* Al6Nb [No. 12]: PBEsol mean distance d_avg of the 12 nearest atoms from the Nb site 2.829 Å